Computed values

* tetragonal BeAu2SiTe4 (space group I-4): r²SCAN+rVV10 mean atomic volume 27.0 Å³ per atom
* Bi2W3O12 (space group P21/c), gap: HSE06, wavelength: 589, thickness: 500: an independent-particle absorption spectrum (r²SCAN, shifted to HSE06's gap) computed absorption onset relative to the band gap 0.06 eV, n at 589 nm 2.24, refractive-index anisotropy at 589 nm 0.076
* tetragonal CaZnSn2As4 (space group I-4): r²SCAN+rVV10 bulk modulus 53 GPa
* tetragonal MnCuAl2 (space group I4/mmm): r²SCAN shear modulus G 47 GPa, Young's modulus of elasticity 123 GPa
* rutile GeO2 (space group P42/mnm), (100) surface: r²SCAN surface energy per unit area 1.19 J/m²
* orthorhombic strontium bismuth niobium oxide (space group Cmc21): HSE06 computed E_g 3.59 eV; vs experimental value: band gap 3.43 eV (orthorhombic)
* HfZr2C3 (space group Immm): r²SCAN net magnetization 0.00 μB per atom
* tetragonal dizirconium silicide (space group I4/mcm): r²SCAN room-temperature resistivity 20.3 μΩ·cm; vs experimental value: resistivity 49.4 μΩ cm (tetragonal)
* monoclinic Y3IrGa3 (space group C2/m): r²SCAN width of the energy window where the principal components of Re ε differ in sign 0.00 eV, CIELAB chroma 3, CIE 1976 lightness (L*) 73, a* (+ red, − green) -1, CIELAB yellow-blue coordinate b* 3, lowest of the three principal plasma energies 1.71 eV
* HgZrS2 (space group R-3m): HSE06 computed E_g 0.43 eV
* PbCu2O2 (space group C2/c): r²SCAN electron-phonon coupling strength calculated with r2SCAN for 0.05 added electrons per atom 1.074, logarithmic moment ω_log of the r2SCAN Eliashberg spectral function at a doping level of 0.05 e⁻/atom 9.2 meV, r2SCAN superconducting transition temperature from anisotropic theory with 0.05 added electrons per atom 9.2 K, T_c at 0.05 e/atom electron doping (r2SCAN) 7.9 K
* orthorhombic PdSnSe2 (space group Pmn21): r²SCAN+rVV10 bulk modulus 83 GPa